DFT results

Task: estimate the DFT (PBEsol) result for Li3BrICl (Cc).
Answer: ⟨ε∞⟩ 2.967 and n_avg (long-wavelength limit, mean over directions) 1.723

Q: What does DFT (PBEsol) give for the strontium arsenide Sr3As2 (P-3m1) (remark: doubtful)?
A: The ⟨ε∞⟩ is 8.929 and the n_avg (long-wavelength limit, mean over directions) is 2.988.